First-principles data

r²SCAN on HSE06 geometries predicts that the complex formed by a substitutional Ge impurity at the Zr site and interstitial F (Ge_Zr–F_i) in m-ZrO2 (charge state 0, total spin 1/2, approximate point group C1) (remark: a lower, rearranged state exists) has a net spin on all the F atoms of 0.00 electrons, a net spin on all the Ge atoms of 0.00 electrons, a net spin on all the O atoms of 1.03 electrons and a net spin on all the Zr atoms of -0.03 electrons.
r²SCAN on HSE06 geometries predicts that the complex formed by a substitutional F impurity at the O site and a Si-site vacancy (F_O–V_Si) in zircon (ZrSiO4) (spin-1/2 center with charge 0, near-Cs symmetry) has a net spin on all the F atoms of 0.00 electrons, a net spin on all the O atoms of 1.02 electrons, a net spin on all the Si atoms of 0.00 electrons and a net spin on all the Zr atoms of -0.02 electrons.